shorted metal-ferroelectric-metal structure of Pca2_1 HfO2(001) with Mo(110) as top and bottom electrodes, 10 cation planes thick, bcc Mo strained to fit the film, abrupt single-domain model, polarization counted from cubic fluorite, at the interface that the polarization points toward by r²SCAN+rVV10 (remark: not checked against measurements) → 2D density of O(film)···Mo(electrode) close contacts 8.9 per nm², closest O(film)···Mo(electrode) contact 2.06 Å, average O(film)–Mo(electrode) bond length 2.14 Å, 2D density of Hf(film)···Mo(electrode) close contacts 28.0 per nm², closest Hf(film)···Mo(electrode) contact 2.82 Å, average Hf(film)–Mo(electrode) bond length 3.23 Å